DFT results

Within DFT (PBE), ordered AlAs0.5P0.5 (P-4m2, tetragonal) is found to have a lowest optical phonon frequency at Γ (imaginary shown as negative) of 120.9 cm^-1 and a ⟨ε∞⟩ of 8.798. Ba2TiSnO6 (P4/mmm, tetragonal) (-1% biaxial strain in the (110) plane) was studied in DFT (PBE), where its strain perpendicular to the (110) plane equals 0.589 %. Within DFT (PBEsol), YGaAl4N6 (Cm, monoclinic) (+1.5% biaxial strain in the (100) plane) (remark: doubtful) is found to have a hole effective mass (harmonic mean over directions) of 1.694 m_0. Within optB88-vdW, ordered PtGe0.5Si0.5 (Pmn21, orthorhombic) (+3.6% shear strain between [001] and [100]) is found to have a DOS near EF (about ±0.2 eV) of 0.242 states/eV per atom. Within DFT (LDA), ordered Mg0.5Cd0.25Zn0.25O (P3m1, trigonal) (+4.5% shear strain between [1-100] and [0001]) is found to have a theoretical electronic band gap of 0.84 eV. Within DFT (PBE), Al2GaNP2 (P3m1, trigonal) is found to have a lowest optical phonon frequency at Γ (imaginary shown as negative) of 86.67 cm^-1. Within DFT (r2SCAN), ordered Ge0.125Si0.875 (P-43m, cubic) is found to have an average volume per atom of 20.4 Å3/atom. NbMoN2 (P63/mmc, hexagonal) was studied in optB88-vdW, where its average volume per atom equals 10.6 Å3/atom. Within PBE+U, La2MnFeO6 (Fm-3m, cubic) is found to have a theoretical electronic band gap of 0.00 eV. Hf2CoPtSi4 (Pm, monoclinic) was studied in MACE-MPA-0 (machine-learned potential) (remark: doubtful: it relaxed to a cell whose proportions differ from the given one's by over 8%), where its formation energy per atom equals -0.48 eV per atom. Pb2HfSnO6 (Pmm2, orthorhombic) (-1% biaxial strain in the (010) plane) was studied in HSE06@PBE, where its theoretical direct gap Eg,dir equals 3.949 eV. ScFe3Pt3P4 (Amm2, orthorhombic) (no spin) was studied in DFT (r2SCAN), where its theoretical electronic band gap equals 0.00 eV.